Simulation summary

DFT (r2SCAN) run on ZrNi2Be3 (space group Cmmm) finished: theoretical density = 5.91 g cm⁻³, energy relative to the most stable decomposition products = 47 meV/atom, cohesion energy = 4.80 eV per atom, DOS at the Fermi level = 0.54 per eV per atom
DFT (r2SCAN) run on olivine-type cadmium orthogermanate finished: theoretical density = 6.24 g cm⁻³, energy relative to the most stable decomposition products = -33 meV/atom, cohesion energy = 4.05 eV per atom; vs experiment: density = 6.4 g/cm³ (olivine, direct density measurement)
r2SCAN+rVV10 run on orthorhombic MgGeN2 (space group Pna21) finished: theoretical density = 4.44 g cm⁻³, energy relative to the most stable decomposition products = -261 meV/atom, cohesion energy = 4.65 eV per atom; vs experiment: density = 4.41 g/cm³ (X-ray density, X-ray powder diffraction)
DFT (r2SCAN) run on Mn2WAl (space group Fm-3m) finished: theoretical density = 9.34 g cm⁻³, energy relative to the most stable decomposition products = 93 meV/atom, cohesion energy = 4.58 eV per atom, DOS at the Fermi level = 0.38 per eV per atom
DFT (r2SCAN) run on Ti3NbC3H (space group R3m) finished: theoretical density = 5.48 g cm⁻³, energy relative to the most stable decomposition products = 4 meV/atom, cohesion energy = 6.59 eV per atom, DOS at the Fermi level = 0.19 per eV per atom
DFT (PBEsol) run on Y3BiTa2O12 (space group P2/c) finished: theoretical density = 7.67 g cm⁻³, energy relative to the most stable decomposition products = 5 meV/atom
DFT (r2SCAN) run on Tc4N (space group P2/m) finished: theoretical density = 10.73 g cm⁻³, energy relative to the most stable decomposition products = 90 meV/atom, cohesion energy = 6.04 eV per atom, DOS at the Fermi level = 0.54 per eV per atom
DFT (PBEsol) run on hexagonal Ni3In finished: theoretical density = 9.66 g cm⁻³, energy relative to the most stable decomposition products = 18 meV/atom, DOS at the Fermi level = 1.15 per eV per atom
DFT (r2SCAN) run on DyScP2 (space group R-3m) finished: theoretical density = 5.39 g cm⁻³, energy relative to the most stable decomposition products = 17 meV/atom, DOS at the Fermi level = 0.09 per eV per atom
DFT (r2SCAN) run on MnFe5Rh2 (space group Pn-3m) finished: theoretical density = 8.70 g cm⁻³, energy relative to the most stable decomposition products = 90 meV/atom, cohesion energy = 4.79 eV per atom, DOS at the Fermi level = 0.61 per eV per atom
DFT (r2SCAN) run on MnFeCoPt (space group F-43m) finished: theoretical density = 11.29 g cm⁻³, energy relative to the most stable decomposition products = 157 meV/atom, cohesion energy = 4.91 eV per atom, DOS at the Fermi level = 0.47 per eV per atom
DFT (r2SCAN) run on Mn2FeB2 (space group Pmmn) finished: theoretical density = 6.89 g cm⁻³, energy relative to the most stable decomposition products = 35 meV/atom, cohesion energy = 5.04 eV per atom, DOS at the Fermi level = 0.40 per eV per atom
DFT (r2SCAN) run on Ba2TiO4 (barium orthotitanate) (space group I4/mmm) finished: theoretical density = 5.99 g cm⁻³, energy relative to the most stable decomposition products = 17 meV/atom, cohesion energy = 6.13 eV per atom; vs experiment: Ba2TiO4 (P21/c): density = 5.3 g/cm³ (pycnometric)
DFT (r2SCAN) run on MgV3O4 (space group C2/m) finished: theoretical density = 5.16 g cm⁻³, energy relative to the most stable decomposition products = 39 meV/atom, cohesion energy = 5.79 eV per atom
DFT (r2SCAN) run on Zr2Ta3Si (space group P63/mmc) finished: theoretical density = 10.85 g cm⁻³, cohesion energy = 6.87 eV per atom, DOS at the Fermi level = 1.241 per eV per atom
DFT (PBEsol) run on Ti2Ni8IrPtAl4 (space group P4/mmm) finished: theoretical density = 9.15 g cm⁻³, energy relative to the most stable decomposition products = 44 meV/atom, DOS at the Fermi level = 0.37 per eV per atom
DFT (r2SCAN) run on Ti3In (space group I4/mmm) finished: theoretical density = 5.88 g cm⁻³, energy relative to the most stable decomposition products = -21 meV/atom, cohesion energy = 4.31 eV per atom, DOS at the Fermi level = 0.62 per eV per atom
DFT (r2SCAN) run on NbP (niobium phosphide) (space group I41md) finished: theoretical density = 6.44 g cm⁻³, energy relative to the most stable decomposition products = -166 meV/atom, cohesion energy = 6.02 eV per atom, DOS at the Fermi level = 0.05 per eV per atom; vs experiment: density = 6.5 g/cm³ (tetragonal, 298 K)
r2SCAN+rVV10 run on Al2CO (aluminum monoxycarbide) (space group Pna21) finished: theoretical density = 3.07 g cm⁻³, energy relative to the most stable decomposition products = 88 meV/atom, cohesion energy = 5.96 eV per atom; vs experiment: Al2CO (wurtzite, P63mc): density = 3.09 g/cm³ (X-ray density)
DFT-LDA run on Nb2CS MAX phase finished: theoretical density = 7.26 g cm⁻³, energy relative to the most stable decomposition products = -12 meV/atom, DOS at the Fermi level = 0.39 per eV per atom
DFT (r2SCAN) run on Tl3Sr2YO8 (space group P21/m) finished: theoretical density = 8.18 g cm⁻³, energy relative to the most stable decomposition products = 0 meV/atom, cohesion energy = 4.64 eV per atom
DFT (r2SCAN) run on Na2HfMn2As2O2 (space group I4/mmm) finished: theoretical density = 5.85 g cm⁻³, cohesion energy = 4.60 eV per atom
DFT (r2SCAN) run on Ti2Si (space group P6222) finished: theoretical density = 4.41 g cm⁻³, energy relative to the most stable decomposition products = 19 meV/atom, cohesion energy = 5.37 eV per atom, DOS at the Fermi level = 0.46 per eV per atom
DFT (r2SCAN) run on LiTa6C6F2 (space group P-4m2) finished: theoretical density = 11.75 g cm⁻³, energy relative to the most stable decomposition products = 44 meV/atom, cohesion energy = 7.65 eV per atom, DOS at the Fermi level = 0.19 per eV per atom
DFT (r2SCAN) run on WC (tungsten carbide) (space group R3m) finished: theoretical density = 15.62 g cm⁻³, energy relative to the most stable decomposition products = 103 meV/atom, cohesion energy = 7.87 eV per atom, DOS at the Fermi level = 0.22 per eV per atom; vs experiment: WC (P-6m2): cohesive energy = 376 kcal/mol, or 8.15 eV per atom; WC (hexagonal, P-6m2): density = 15.5 g/cm³
r2SCAN+rVV10 run on Ta6CN2 (space group P312) finished: theoretical density = 15.58 g cm⁻³, energy relative to the most stable decomposition products = -8 meV/atom, cohesion energy = 8.45 eV per atom, DOS at the Fermi level = 0.28 per eV per atom
DFT (r2SCAN) run on Ti8Pt5Be11 (space group Pmm2) finished: theoretical density = 8.05 g cm⁻³, cohesion energy = 5.08 eV per atom, DOS at the Fermi level = 0.544 per eV per atom
DFT (r2SCAN) run on ZrTi4N (space group C2/c) finished: theoretical density = 5.14 g cm⁻³, energy relative to the most stable decomposition products = 54 meV/atom, cohesion energy = 5.55 eV per atom, DOS at the Fermi level = 0.60 per eV per atom
DFT (r2SCAN) run on V2SiO4 (space group Imma) finished: theoretical density = 4.56 g cm⁻³, energy relative to the most stable decomposition products = 25 meV/atom, cohesion energy = 6.22 eV per atom
DFT (r2SCAN) run on Sc6CoTe2 (space group P-62m) finished: theoretical density = 4.96 g cm⁻³, energy relative to the most stable decomposition products = -8 meV/atom, cohesion energy = 4.41 eV per atom, DOS at the Fermi level = 0.68 per eV per atom
DFT (r2SCAN) run on ZnCo2O4 (space group Fd-3m) finished: theoretical density = 6.26 g cm⁻³, cohesion energy = 4.65 eV per atom
DFT (r2SCAN) run on Co3Si5Sb (space group P-3m1) finished: theoretical density = 5.66 g cm⁻³, energy relative to the most stable decomposition products = 88 meV/atom, cohesion energy = 4.74 eV per atom, DOS at the Fermi level = 0.38 per eV per atom